formula, space group, functional, cell volume per atom [Å³/atom]
Sn2SeS, P4/mmm, r2SCAN+rVV10, 25.5
CSi₃, No. 143, PBE, 15.0
Cr₆InP₄, No. 187, PBE, 12.8
anti-K2NiF4-type Ca₄P₂O, -, PBE, 22.0